First-principles data

Q: What does r2SCAN+rVV10 with HSE06 band edges give for AlGaN₂(010) (Pmc2₁) [wurtzite (10-10)] on MnF₂(100) (P4₂/mnm)?
A: The valence offset (film less substrate) is -0.437 eV and the conduction offset (film less substrate) is -0.866 eV.